DFT results

tetragonal CoRuSi₂ (space group P4/mmm)
functional: BLYP
computed band gap: 0.00 eV